Simulation summary

[rev-vdW-DF2] BiBrPo (P3m1): hole effective mass (harmonic mean over directions) = 0.654 m_e, G_VRH = 13.22 GPa, Young's modulus E in the Hill approximation = 33.75 GPa, elastic tensor component C11 = 50.77 GPa, elastic tensor component C12 = 15.31 GPa